Calculated properties

trigonal Ag₃NaK₂C₆N₆ (P3̄1m, #162), neutral V_Ag defect, 36-atom cell / DD-RSH-CAM / computed widest gap near the Fermi level: 2.985 eV / computed gap between filled and empty levels: 1.925 eV / net spin moment of the cell: 1 μB / largest spin moment on one atom: 0.247 μB
tetragonal Al₄NiPtRu₂ (P4mm, #99) / MACE-MPA-0 (machine-learned potential) / elastic constant C44: 99.31 GPa / Poisson's ratio (Hill average): 0.296 / longitudinal speed of sound in a polycrystal: 5.956 km/s / transverse speed of sound in a polycrystal: 3.206 km/s / elastic Debye temperature: 448.2 K
ScCoPtGa (F-43m) / DFT-PBEsol / density of states within about 0.2 eV of the Fermi level: 0.334 states/eV per atom / mean Fermi velocity: 4.996 10⁵ m/s / spin polarisation near the Fermi level: 45.49 % / largest spin moment on one atom: 0.993 μB
Ti4AuC2Sb (P-6m2), neutral Au-on-Sb antisite, 32-atom cell / r²SCAN+SOC / density of states within about 0.4 eV of the Fermi level: 0.571 states/eV per atom
Mo3Pd2N (P4132), S substituting for N, 1 in 4 / optB88-vdW / density of states within about 0.4 eV of the Fermi level: 0.597 states/eV per atom
tetragonal ZrScMg (P4/nmm, #129) / OFR2 / density of states within about 0.4 eV of the Fermi level: 0.968 states/eV per atom
D0c AlPt₃, Mg_Al defect, 25% Mg / LAK / density of states within about 0.4 eV of the Fermi level: 0.609 states/eV per atom
β1-trinickel silicide, Cr_Ni defect, 1 in 24 / DFT-PBEsol / substitution energy: 1.10 eV